## bismuth magnesium niobium oxide BiMgNbO6 (#113)
DFT-r2SCAN results
density ρ: 6.43 g/cm³
formation energy with respect to competing phases: 51 meV atom⁻¹
atomization energy per atom: 5.19 eV/atom

## MgSb2O6 (#150)
G₀W₀@r2SCAN, before the exciton results
calculated fundamental gap from G0W0 without electron–hole interaction: 4.81 eV

## nickel copper indium antimonide Ni2Cu4InSb (#115)
r2SCAN+rVV10 results
net magnetic moment μ: 0.00 μB per atom

## Fe-Ga-Al compound Fe6GaAl (#65)
DFT-r2SCAN results
net magnetic moment μ: 1.81 μB per atom

## hafnium niobium carbide Hf2Nb5C5 (#2)
DFT-r2SCAN results
bulk modulus K: 221 GPa

## (01-12)-oriented L11 NiCu surface
DFT-r2SCAN results
γ_surf: 1.89 J/m^2

## Mg-Pd-In-Sn compound Mg2Pd4InSn (#166)
DFT-r2SCAN results
mean atomic volume: 16.6 Å³ per atom

## CaCu4Au3O12 (Im-3)
DFT-r2SCAN results
density ρ: 8.66 g/cm³
formation energy with respect to competing phases: 58 meV atom⁻¹
atomization energy per atom: 3.81 eV/atom
total DOS at the Fermi energy: 0.59 per eV per atom

## Fe-Pt-Cd compound FePt2Cd (#123)
DFT-r2SCAN results
formation energy: -0.38 eV/atom

## Zr14O3N13 (#6)
DFT-PBEsol results
mean atomic volume: 11.8 Å³ per atom

## cesium nickel arsenide Cs4NiAs2 (#166)
DFT-r2SCAN results
net magnetic moment μ: 0.00 μB per atom

## lithium scandium ruthenium iodide LiSc6RuI12 (#148), (10-11) facet
r2SCAN+rVV10 results
γ_surf: 0.23 J/m^2

## Cs3In2B4N4 (#156)
r2SCAN+rVV10 results
net magnetic moment μ: 0.01 μB per atom

## lanthanum copper telluride LaCuTe2 (#14)
DFT-HSE06 results
calculated minimum direct band gap: 1.21 eV
calculated band gap with SOC: 0.95 eV

## Tc5Ge2As5 (#118)
r2SCAN+rVV10 results
net magnetic moment μ: 0.16 μB per atom

## HgZn3S4 (Pmn21), (010) surface
band alignment in G0W0 (on r2SCAN's bands) results
G₀W₀ ionization energy (IE) of the lowest-energy facet: 7.08 eV
electron affinity from one-shot GW: 4.38 eV